Task: estimate the r2SCAN result for Nb2RuIr5 in Pbam.
Answer: first-neighbor distance r(Nb–Ir) 2.73 Å, first-neighbor distance r(Nb–Ru) 2.73 Å and first-neighbor distance r(Ir–Ir) 2.75 Å

Q: What does r2SCAN give for Y2CrZnC in P4/mmm?
A: The imaginary part of the interband dielectric function at 3 eV is 11 and the imaginary part of the interband dielectric function at 5 eV is 5.7.

Task: estimate the r2SCAN result for SrRhGa2 in R-3m.
Answer: 4d-projected local density of states at the Fermi level per eV per strontium atom 0.55, 4d-projected local density of states at the Fermi level per eV per rhodium atom 0.48, 4s-projected local density of states at the Fermi level per eV per gallium atom 0.031 and 4p-projected local density of states at the Fermi level per eV per gallium atom 0.38

Q: What does HSE06 give for monoclinic Na2MnCrSe4 in No. 10?
A: The calculated energy gap for one spin direction is 2.72 eV.